DFT results

Formula & Space group & System & Method & Remark & Result \\
\hline
GaRh$_{2}$CaSi & #107 & Al dopant on a Ga site (AlGa), 1 in every 5 substituted & HSE06 & - & substitutional energy -0.1 eV \\
Pt3Pd2Ga & C2/m & (010) surface, 4.2 Å film & HSE06 & - & WF 5.0 eV \\
Ni$_{4}$IrTa & #216 & - & LAK & doubtful: it includes the strain energy of another functional's geometry & formation energy per atom -0.2 eV per atom \\
AgCu3 & P4/nmm & (100) surface, 4.1 Å film & PBEsol & - & surface energy per unit area 1.6 J/m² \\
Mn$_{3}$Ta$_{2}$Hf & - & slab model of the (110) surface, ~9 Å thick, outermost Mn replaced by Re & PBEsol+DMFT & - & largest long-lived d-shell local moment in the paramagnetic state 0.306 Bohr magnetons; largest instantaneous d-shell moment m$_{inst}$ 1.843 Bohr magnetons; quasiparticle mass enhancement 1/Z 1.145 \\
MgCN$_{2}$ & #166 & (10$\bar{1}$0) surface plane, 7.5 Å thick & HSE06 & - & E$_{vac}$ − E$_{CBM}$ 3.5 eV \\
Pb$_{3}$BaSe$_{3}$S & #139 & - & PBEsol & - & orientationally averaged effective hole mass (harmonic average) 0.147 m_e \\
PtCoF$_{6}$ & #148 & (10$\bar{1}$0) surface plane, 4.3 Å thick & HSE06 & - & calculated VBM–CBM gap 0.0 eV \\
AgScSrSSe$_{2}$ & #63 & neutral interstitial Li atom (Li$_\text{i}$), 36-atom supercell & HSE06 & doubtful: a missing or small moment may come from starting with too little spin, or none & calculated largest energy gap near the Fermi level 1.911 eV; calculated highest occupied to lowest unoccupied eigenvalue gap 0.000 eV \\
Ti2VMo5N4 & Pmm2 & - & LDA & - & DOS near E$_{F}$ (about ±0.4 eV) 0.571 states/eV per atom \\
Cd2HgO3 & Imm2 & (010) surface, 5.4 Å film & HLE17 & - & calculated VBM–CBM gap 1.2 eV \\
Ti$_{4}$HfC$_{2}$N$_{3}$ & #107 & - & rev-vdW-DF2 & - & DOS near E$_{F}$ (about ±0.4 eV) 0.325 states/eV per atom \\
Sn$_{3}$InSe$_{4}$ & #123 & - & PET-OMat-S (machine-learned potential) & - & G$_{H}$ 20.64 GPa; E$_{VRH}$ 53.91 GPa; elastic stiffness coefficient c$_{11}$ 74.34 GPa; elastic stiffness coefficient c$_{12}$ 48.83 GPa; elastic stiffness coefficient c$_{13}$ 17.23 GPa; elastic stiffness coefficient c$_{33}$ 100.9 GPa \\
Sr2ScSbO6 & P21/c & - & HSE12s & - & calculated direct band gap 6.230 eV \\
LaZr2Ga2 & I4/mmm & neutral La interstitial, 25-atom cell & PBEsol & - & DOS near E$_{F}$ (about ±0.4 eV) 0.910 states/eV per atom \\
Al$_{2}$AgLiSe$_{4}$ & #82 & - & PBEsol & - & cell parameter a 5.878 Å; lattice constant c 10.87 Å; density ρ 4.287 g/cc; average nearest-neighbor distance 2.443 Å; mean separation ⟨d⟩ between aluminum and its 4 closest neighbors 2.399 Å \\